Computed values

G0W0@ωB97X-D3(BJ)//ωB97X-D3(BJ) gives gaseous NH2OH (name: hydroxylamine) (remark: not checked against measurements) an electron binding energy of occupied level 6, numbered downward from the highest with degenerate levels taken together of 26.4 eV and an electron binding energy of occupied level 7, numbered downward from the highest with degenerate levels taken together of 33.2 eV.